Calculated properties

compound	symmetry	method	bulk DOS at the Fermi level [states/(eV atom)]
HfSi2	#63	RPBE on rescaled r2SCAN geometries	0.244